CsKAg₂ZrS₄ [P2], +1.2% biaxial strain in the (010) plane | r2SCAN | strain-induced change in total energy: 1.330 meV atom⁻¹ | average of the two in-plane principal stresses (tension taken as positive): 0.610 GPa